DFT results

* a-InGaZnO4, O atom (bonded to 2 In, 1 Ga and 1 Zn; 2.91 Å from the defect) at interstitial H (charge -1; as H on metal; nearest metals Ga at 1.6 Å, Ga at 2.1 Å, Zn at 3.3 Å, In at 3.3 Å and Ga at 3.3 Å): r2SCAN (remark: such values missed their lab check; a learned potential made the glass; usually not the lowest form at this charge) ¹⁷O quadrupole coupling constant (C_Q) 1.36 MHz, asymmetry parameter of the nuclear quadrupole interaction 0.25